First-principles data

Crystal & Space group & System & Method & WF [eV] \\
\hline
AgSn4Se5 & I4/m & (110) surface, 13.0 Å film & r2SCAN-L & 4.5 \\